Computed values

Compound	System	Functional	Remark	Result
splitting of the Ge-Ge bond by aqueous F⁻ in the Ge(GeH$_{3}$)(OH)$_{2}$-GeH$_{3}$ cluster representing germanium	microsolvated by 4 extra waters, 1 mol/L etchant, associative route	r2SCAN-D4/SMD//B3LYP-D4	this method missed its lab check; the change with temperature is unreliable; ωB97M-V's barriers for Ge and SiGe are far above those from measured etch rates	log10 of the per-bond transition state theory rate in s⁻¹ at 80 °C in 1 M etchant -3.3
Ge-Si oxidation in Ge(SiH$_{3}$)$_{2}$(OH)-SiH$_{3}$ (cluster model for SiGe) by peroxyethanoic acid with added HF, aqueous	one-step oxidation mechanism, with 3 additional explicit waters, etchant as a preformed complex at 1 M	ωB97M-V/C-PCM//B3LYP-D4	this method missed its lab check; the change with temperature is unreliable; ωB97M-V's barriers for Ge and SiGe are far above those from measured etch rates	log10 k (Eyring, per bond, k in s⁻¹, 80 °C, 1 M preassociated etchant) 0.5